First-principles data

clean NiSi(010) surface (indexed in Pnma with b as the shortest axis), surface Ni atom (bonded to 4 Si, and to N and Co of the adsorbate; level with the adsorbate-free surface's top heavy atom) beside intact adsorbed Co(CO)3(NO), adsorbate coverage of 0.89 per nm²
functional: r2SCAN+rVV10
remark: the thin slab distorts; the surface is metastable, as it has a lower form; partly dissociated, with a bond stretched by over 18%; a bond of the surface opens
smallest bond length d(Ni–Si): 2.28 angstrom
largest bonded Ni–Si distance: 2.34 angstrom
nickel–nitrogen bond distance to the adsorbate: 2.01 angstrom
nickel–cobalt bond distance to the adsorbate: 2.63 angstrom